Computed values

Within DFT-HSE06, an As-on-O substitution in wurtzite ZnO (P63mc, hexagonal) (in the q = -1 charge state) is found to have a d(As–Zn) for the 3 closest Zn atoms of 2.27 angstrom, a force constant k of the As–Zn stretch (3 nearest Zn atoms) of 10.2 eV/Å², an As–Zn distance (4th nearest Zn atom) of 2.29 angstrom and a bond-stretching force constant k between As and its 4th closest Zn atom of 9.0 eV/Å².